crystal, symmetry, case, method, result
GaIn5As6, Cm, +2.4% (001) biaxial strain, AM05, ΔE vs. the undeformed cell 11.13 meV/atom; average in-plane stress (σxx + σyy)/2 (tensile > 0) 2.585 GPa
BN, Fmm2, -1.2% axial strain in the [100] direction, r²SCAN+rVV10, CBM effective mass 0.45 m_e
NiNaSe2, C2/c, +1% (001) biaxial strain, DFT-PBEsol, average DOS within approximately ±0.2 eV of the Fermi level 0.700 states/eV per atom; ΔE vs. the undeformed cell 0.769 meV/atom; average in-plane stress (σxx + σyy)/2 (tensile > 0) 0.632 GPa
RuCo2Cu, Imm2, -, SCAN, average DOS within approximately ±0.2 eV of the Fermi level 0.747 states/eV per atom; average electron speed at the Fermi level 3.049 10⁵ m/s; DOS spin polarization near EF -49.65 %; maximum spin magnetic moment on a single atom 1.884 μ_B